Computed values

When the removal of one surface atom as SiCl(g) on H-capped 4H-SiC(0001) with 12.2 H per nm² swapped for Cl (one H on every top Si before exchange) (0.98 nm² cell) is calculated with r2SCAN+rVV10 (remark: not checked against measurements; a rebuilt layer, which a real surface needn't reach; an upper bound; on the hexagonally stacked one of this polytype's two terraces), the removal energy (at the easiest site found, with any ligands taken from the surface) is 8.36 eV.
When the removal of one surface atom as SiO(g) on initially bare Si0.5Ge0.5(100), with buckled dimers (p(2×2)), after adsorbing 0.8 O per nm² (1.23 nm² cell) is calculated with rev-vdW-DF2//r2SCAN+rVV10 (remark: not checked against measurements; a rebuilt layer, which a real surface needn't reach; an upper bound; one random arrangement of the alloy), the removal energy (at the easiest site found, with any ligands taken from the surface) is 3.37 eV.
We ran r2SCAN+rVV10 on the removal of one surface atom as GeF4(g) on H-capped Ge(100)-(2×1) dimer surface, one H per dimer atom, after F substitution of 4.7 H per square nanometre (1.28 nm² cell) (remark: not checked against measurements; an upper bound) and found that its removal energy (at the easiest site found, with any ligands taken from the surface) is 3.87 eV.
When the removal of one surface atom as H2O(g) on GeO2(110) (rutile, initially clean) + 2.8 HF(ads) per nm² (1.07 nm² cell) is calculated with HSE06//r2SCAN+rVV10 (remark: not checked against measurements; an upper bound; sensitive to the slab's thickness), the removal energy (at the easiest site found, with any ligands taken from the surface) is 3.06 eV.
We ran HSE06//r2SCAN+rVV10 on the removal of one surface atom as SiH3(g) on Si(111):H with one H on every top-layer Si atom, plus 3.5 adsorbed H per nm² (1.15 nm² cell) (remark: not checked against measurements; a rebuilt layer, which a real surface needn't reach; an upper bound) and found that its removal energy (at the easiest site found, with any ligands taken from the surface) is 2.93 eV.
When the removal of one surface atom as NH3(g) on GaN(0001), with NH2 on three in four of the top Ga atoms and NH3 on the rest, after adsorbing 3.8 HCl per nm² (1.05 nm² cell) is calculated with rev-vdW-DF2//r2SCAN+rVV10 (remark: not checked against measurements; a rebuilt layer, which a real surface needn't reach; an upper bound; the polar slab has an unscreened field), the removal energy (at the easiest site found, with any ligands taken from the surface) is 0.64 eV.